Calculated properties

According to DFT-HSE06, the Ti-Ni compound TiNi5 (Cmmm, no. 65) has a V/N of 11.1 Å³ per atom.

At the DFT-r2SCAN level, the point defect Co(Cu) in copper zirconium phosphide CuZrP2 (P4/nmm, no. 129) (substituted fraction x = 1/8) shows a substitution energy E_sub of -0.34 eV.

According to DFT-PBEsol, the point defect Xe(i)^× in scandium zirconium oxide Sc2ZrO (Cmmm, no. 65) (36-atom host supercell, chemical potentials taken from the elemental phases) has an E_f of 7.03 eV.

According to DFT (LDA), the point defect Pd(Cu) (6-fold site) in Sr-Pt-Cu compound SrPtCu4 (P-6m2, no. 187) (substituted fraction x = 1/24) has a density of electronic states g(E) within roughly 0.4 eV on either side of the Fermi level of 0.287 states/eV per atom.

At the DFT-r2SCAN level, the point defect Zn(Mg) in magnesium scandium cobalt boride MgScCo4B4 (P4/mmm, no. 123) (substituted fraction x = 1/4) shows a density of electronic states g(E) within roughly 0.4 eV on either side of the Fermi level of 0.371 states/eV per atom.

At the r2SCAN+SOC level, Mg4Pt2PdAu (R-3m) shows a density of electronic states g(E) within roughly 0.4 eV on either side of the Fermi level of 0.318 states/eV per atom.

According to DFT-PBEsol, the point defect As(In)^× (site 2 of 4) in In2PAs (Cm, no. 8) (32-atom simulation cell) has a computed gap between the highest occupied and lowest unoccupied levels of 0.107 eV.

According to DFT-HSE06, the point defect Ce(La) in magnesium lanthanum niobium nitride Mg2LaNbN4 (Pmn2_1, no. 31) (substituted fraction x = 1/4) (remark: doubtful) has a computed largest spacing between adjacent energy levels near the Fermi level of 1.959 eV.

At the DFT-PBEsol level, a neutral Au interstitial in AuCu5Sn5Bi (P1) (24-atom cell) shows a density of electronic states g(E) within roughly 0.4 eV on either side of the Fermi level of 0.344 states/eV per atom.

According to r2SCAN+D4, Po substituting for S in In2S2Se (I41md) (1 in 16) has a substitution energy E_sub of 1.02 eV.

According to MACE-MPA-0 (machine-learned potential), a (100)-oriented surface of strontium bismuth oxide Sr4Bi2O (I4mm, no. 107) (film thickness 9.9 Å) (remark: doubtful) has a γ_surf of 0.57 J m⁻².

At the DFT-HSE06 level, the point defect Cr(Ti) in NiAs-type TiSe (substituted fraction x = 1/18) shows a total magnetic moment per cell of 0.086 μB and a max. atomic spin moment ms of 3.969 μB.

At the DFT-r2SCAN level, the point defect Zn(Pt) in Ir-Pt compound Ir2Pt (Cmcm, no. 63) (substituted fraction x = 1/12) shows a substitution energy E_sub of -0.65 eV.

At the DFT-HSE06 level, MgAg2GeTe4(100) surface (I-42m, no. 121) (film thickness 12.7 Å) shows a CBM depth below vacuum of 5.07 eV.

At the DFT-r2SCAN level, Ti5Pd (P4/mmm) shows a heat of formation of -0.18 eV/atom.

At the r2SCAN+rVV10 level, the point defect Co(Ag) in AgNCO (R-3, no. 148) (substituted fraction x = 1/6) shows a computed largest spacing between adjacent energy levels near the Fermi level of 1.655 eV and a computed gap between the highest occupied and lowest unoccupied levels of 1.655 eV.

According to DFT-PBEsol, the point defect As(O) (site 3 of 3) in barium lanthanum ruthenium oxide Ba2LaRuO6 (P-1, no. 2) (substituted fraction x = 1/18) (remark: not the ground state) has a total magnetic moment per cell of 8 μB and a max. atomic spin moment ms of 1.483 μB.

According to BEEF-vdW, a (110)-oriented surface of Pd-In compound Pd8In (I4/mmm, no. 139) (film thickness 11.8 Å) (remark: doubtful: it includes the strain energy of another functional's geometry) has a γ_surf of 1.42 J m⁻².

According to DFT-r2SCAN, a (110)-oriented surface of Y-Zr-Zn compound YZrZn2 (Fm-3m, no. 225) (film thickness 9.6 Å) has an average nearest-neighbor distance ⟨dNN⟩ of 2.891 angstrom, a slab thickness between the outermost nuclei of 7.569 angstrom and a shortest interatomic distance of 2.834 angstrom.

At the DFT-PBEsol level, a (101)-oriented surface of Nb-Cu compound Nb5Cu (P4/mmm, no. 123) (film thickness 12.4 Å) shows a density of electronic states g(E) within roughly 0.2 eV on either side of the Fermi level of 1.010 states/eV per atom.

According to TM, the point defect Pt(Pd) in Y-Ir-Pd compound Y3Ir2Pd (C2/m, no. 12) (substituted fraction x = 1/4) has a density of electronic states g(E) within roughly 0.4 eV on either side of the Fermi level of 0.454 states/eV per atom.

At the vdW-DF-cx level, the point defect Se(Te)^× (site 2 of 3) in HgZn5Se3Te3 (Cm, no. 8) (36-atom host supercell, chemical potentials taken from the elemental phases) (remark: doubtful: it includes the strain energy of another functional's geometry) shows an E_f of -0.55 eV.

According to vdW-DF2, the point defect Va(S)^× (site 3 of 3) in BaCu2GeS3Se (P1, no. 1) (32-atom host supercell, chemical potentials taken from the elemental phases) (remark: doubtful: it includes the strain energy of another functional's geometry) has an E_f of 0.92 eV.

According to DFT-HSE06, the point defect Va(Ge)^× in HfGe3Si2N8 (R3m, no. 160) (28-atom host supercell, chemical potentials taken from the elemental phases) (remark: doubtful: it includes the strain energy of another functional's geometry) has an E_f of 4.25 eV.